Calculated properties

amorphous 4:1:1 indium-gallium-zinc oxide, O atom (bonded to 3 In and 1 Zn; 2.61 Å from the defect) at an O vacancy holding one H (charge +1; as H on metal; the missing O was bonded to 3 In; nearest metals In at 2.1 Å, In at 2.3 Å, In at 2.5 Å, In at 3.1 Å and In at 3.2 Å) by LAK on r2SCAN geometries (remark: such values missed their lab check; a learned potential made the glass) → ¹⁷O NMR quadrupolar coupling parameter C_Q 1.71 MHz
amorphous In-Ga oxide (In:Ga = 2:1), O atom (bonded to 2 In and 1 Ga; 2.91 Å from the defect) at interstitial H (charge -1; as H on metal; nearest metals In at 1.8 Å, In at 2.0 Å, Ga at 2.4 Å, Ga at 3.3 Å and Ga at 3.6 Å) by r2SCAN meta-GGA (remark: such values missed their lab check; a learned potential made the glass; usually not the lowest form at this charge) → ¹⁷O NMR quadrupolar coupling parameter C_Q 5.32 MHz, quadrupole asymmetry parameter η 0.25
amorphous 1:3:6 indium-gallium-zinc oxide, O atom (bonded to 1 Ga and 3 Zn; 2.76 Å from the defect) at an O vacancy holding one H (charge -1; as H on metal; the missing O was bonded to 1 In, 1 Ga and 2 Zn; nearest metals Zn at 1.6 Å, Zn at 1.8 Å, Ga at 2.2 Å, In at 2.3 Å and Zn at 2.6 Å) by r2SCAN meta-GGA (remark: such values missed their lab check; a learned potential made the glass; it may ionize in a larger cell; metals trap two of the electrons, and in HSE06 such forms are almost never as stable as charge +1) → ¹⁷O NMR quadrupolar coupling parameter C_Q -3.19 MHz, quadrupole asymmetry parameter η 0.39
amorphous 2:3:1 indium-gallium-zinc oxide, O atom (bonded to 2 In and 1 Ga; to 1 In and 2 Ga without the defect; 3.99 Å from the defect) at an O vacancy (charge +2; the missing O was bonded to 2 In, 1 Ga and 1 Zn; nearest metals In at 2.1 Å, Ga at 2.2 Å, In at 2.3 Å, Zn at 2.6 Å and In at 3.2 Å) by HSE06 on r2SCAN geometries (remark: such values missed their lab check; a learned potential made the glass) → ¹⁷O NMR quadrupolar coupling parameter C_Q 6.46 MHz
amorphous 10:1:1 indium-gallium-zinc oxide, O atom (bonded to 2 In and 1 Ga; to 3 In and 1 Ga without the defect; 3.24 Å from the defect) at an O vacancy (charge 0; the missing O was bonded to 3 In; nearest metals In at 2.1 Å, In at 2.2 Å, In at 2.8 Å, In at 3.6 Å and In at 3.6 Å) by r2SCAN meta-GGA (remark: such values missed their lab check; a learned potential made the glass; it may ionize in a larger cell; includes a lasting rearrangement of the glass) → ¹⁷O NMR quadrupolar coupling parameter C_Q 5.45 MHz, quadrupole asymmetry parameter η 0.12
amorphous In-Ga-Zn oxide (In:Ga:Zn = 3:1:2), O atom (bonded to 2 In and 1 Ga; 1.66 Å from the defect) at interstitial H (charge -1; as a hydroxyl; nearest metals Ga at 2.3 Å, Zn at 2.6 Å, In at 2.7 Å, Ga at 2.8 Å and In at 2.8 Å) by r2SCAN meta-GGA (remark: such values missed their lab check; a learned potential made the glass; it may ionize in a larger cell; metals trap two of the electrons, and in HSE06 such forms are almost never as stable as charge +1) → ¹⁷O NMR quadrupolar coupling parameter C_Q 3.55 MHz, quadrupole asymmetry parameter η 0.18
amorphous In-Ga oxide (In:Ga = 1:2), O atom (bonded to 3 Ga; 3.79 Å from the defect) at an O vacancy holding one H (charge -1; as H on metal; the missing O was bonded to 1 In and 2 Ga; nearest metals Ga at 1.6 Å, In at 1.7 Å, Ga at 2.1 Å, Ga at 3.2 Å and Ga at 3.8 Å) by LAK on r2SCAN geometries (remark: such values missed their lab check; a learned potential made the glass; metals trap two of the electrons, and in HSE06 such forms are almost never as stable as charge +1) → ¹⁷O NMR quadrupolar coupling parameter C_Q 6.18 MHz
amorphous Ga-Zn oxide (Ga:Zn = 5:1), O atom (bonded to 2 Ga and 1 Zn; 2.94 Å from the defect) at an O vacancy (charge +2; the missing O was bonded to 3 Ga; nearest metals Ga at 2.2 Å, Ga at 2.3 Å, Ga at 2.4 Å, Ga at 2.9 Å and Ga at 3.3 Å) by HSE06 on r2SCAN geometries (remark: such values missed their lab check; a learned potential made the glass) → ¹⁷O NMR quadrupolar coupling parameter C_Q 5.40 MHz
amorphous In-Zn oxide (In:Zn = 2:1), O atom (bonded to 3 In and 1 Zn; 3.63 Å from the defect) at an O vacancy (charge 0; the missing O was bonded to 1 In and 2 Zn; nearest metals Zn at 1.7 Å, In at 1.8 Å, Zn at 2.4 Å, In at 3.5 Å and In at 3.5 Å) by HSE06 on r2SCAN geometries (remark: such values missed their lab check; a learned potential made the glass; includes a lasting rearrangement of the glass) → ¹⁷O NMR quadrupolar coupling parameter C_Q 1.81 MHz
amorphous In-Ga-Zn oxide (In:Ga:Zn = 3:2:1), O atom (bonded to 3 In and 1 Ga; 3.88 Å from the defect) at interstitial H (charge +1; as a hydroxyl; nearest metals Zn at 2.3 Å, In at 2.4 Å, In at 2.6 Å, In at 2.7 Å and In at 3.5 Å) by LAK on r2SCAN geometries (remark: such values missed their lab check; a learned potential made the glass) → ¹⁷O NMR quadrupolar coupling parameter C_Q 3.24 MHz
amorphous In-Ga-Zn oxide (In:Ga:Zn = 1:2:1), O atom (bonded to 1 Ga and 3 Zn; 3.76 Å from the defect) at interstitial H (charge -1; as H on metal; nearest metals Ga at 1.6 Å, Zn at 2.1 Å, In at 2.8 Å, Zn at 3.0 Å and Zn at 3.2 Å) by LAK on r2SCAN geometries (remark: such values missed their lab check; a learned potential made the glass; usually not the lowest form at this charge) → ¹⁷O NMR quadrupolar coupling parameter C_Q 2.03 MHz
amorphous Ga2O3, O atom (bonded to 2 Ga; to 3 Ga without the defect; 1.61 Å from the defect) at interstitial H (charge -1; as a hydroxyl; nearest metals Ga at 2.4 Å, Ga at 2.5 Å, Ga at 2.7 Å, Ga at 3.3 Å and Ga at 3.3 Å) by LAK on r2SCAN geometries (remark: such values missed their lab check; a learned potential made the glass; metals trap two of the electrons; includes a lasting rearrangement of the glass) → ¹⁷O NMR quadrupolar coupling parameter C_Q 4.55 MHz